Computed values

Q: What does learned potential, on a structure that it relaxed and DFT didn't give for the (101) surface of LaPdSb2 (P4/nmm)?
A: The adsorption energy of C by a learned potential, which relaxed the structure is 3.21 eV, the adsorption energy of CH3 by a learned potential, which relaxed the structure is 0.67 eV and the adsorption energy of C less that of CH3 by a learned potential, which relaxed the structure is 2.54 eV.

Q: What does learned potential, on a structure that it relaxed and DFT didn't give for the (010) surface of WFeP (Pnma)?
A: The adsorption energy of C by a learned potential, which relaxed the structure is 0.83 eV, the adsorption energy of O by a learned potential, which relaxed the structure is -1.86 eV and the adsorption energy of C less that of O by a learned potential, which relaxed the structure is 2.69 eV.

Task: estimate the learned potential, on a structure that it relaxed and DFT didn't result for PdAsSe(100) (P213, #198).
Answer: adsorption energy of C by a learned potential, which relaxed the structure 4.41 eV, adsorption energy of CH3 by a learned potential, which relaxed the structure 0.23 eV and adsorption energy of C less that of CH3 by a learned potential, which relaxed the structure 4.18 eV

Q: What does learned potential, on a structure that it relaxed and DFT didn't give for the (0001) surface of ZnRh3Te6 (P-31m)?
A: The adsorption energy of C by a learned potential, which relaxed the structure is 4.80 eV, the adsorption energy of CH3 by a learned potential, which relaxed the structure is 0.43 eV and the adsorption energy of C less that of CH3 by a learned potential, which relaxed the structure is 4.37 eV.

Q: What does PET-MAD, on a structure that it relaxed and DFT didn't give for the (001) surface of TbCo2Si2 (I4/mmm)?
A: The adsorption energy of C by a learned potential, which relaxed the structure is 1.74 eV, the adsorption energy of CH3 by a learned potential, which relaxed the structure is -0.34 eV and the adsorption energy of C less that of CH3 by a learned potential, which relaxed the structure is 2.07 eV.

Task: estimate the learned potential, on a structure that it relaxed and DFT didn't result for C1b MnNiSb(110).
Answer: adsorption energy of C by a learned potential, which relaxed the structure 2.96 eV, adsorption energy of O by a learned potential, which relaxed the structure -0.15 eV and adsorption energy of C less that of O by a learned potential, which relaxed the structure 3.10 eV

Task: estimate the learned potential, on a structure that it relaxed and DFT didn't result for MoNiB(010) (Cmcm, #63).
Answer: adsorption energy of C by a learned potential, which relaxed the structure 1.45 eV, adsorption energy of O by a learned potential, which relaxed the structure -0.44 eV and adsorption energy of C less that of O by a learned potential, which relaxed the structure 1.89 eV

Q: What does learned potential, on a structure that it relaxed and DFT didn't give for D022 TaPd3(112)?
A: The adsorption energy of C by a learned potential, which relaxed the structure is 2.76 eV, the adsorption energy of CH3 by a learned potential, which relaxed the structure is 0.03 eV and the adsorption energy of C less that of CH3 by a learned potential, which relaxed the structure is 2.73 eV.